Computed values

[SevenNet-0 (machine-learned potential)] titanium diselenide in Fm-3m, at p = 2 GPa: enthalpy relative to the P42/nmc phase = -0.440 meV atom⁻¹